[HISS] Cu₂HgSSe₃Si (010) surface in Cm, t_film = 12.0 Å: calculated band gap = 1.98 eV
[HISS] SeTi in P-6m2: calculated band gap = 0.00 eV